{"formula": "PbSi₃C₃Sn", "case": "two-dimensional structure", "xc": "PBE", "remark": "doubtful", "density of states within about 0.4 eV of the Fermi level [states/eV per atom]": 0.206}
{"formula": "1T-tantalum diselenide", "case": "-3% biaxial strain in the (0001) plane", "xc": "LDA", "density of states within about 0.4 eV of the Fermi level [states/eV per atom]": 0.436}